| compound | functional | result |
|---|---|---|
| Ti5Al2C3(0001) grown on 4H SiC(0001)B, lattice match 2 | r2SCAN+rVV10 | shortest film–substrate distance 2.31 Å; interface dipole barrier -0.406 eV |
| Ti2Se(010) grown on MgBr2(0001) | r2SCAN+rVV10 | shortest film–substrate distance 2.90 Å |
| PtGe(011) grown on BeO(10-10) | r2SCAN+rVV10 | shortest film–substrate distance 2.03 Å; interface dipole barrier 0.762 eV |
| Ni(100) grown on SnF4(001) | r2SCAN+rVV10 | shortest film–substrate distance 2.03 Å; interface dipole barrier -2.07 eV |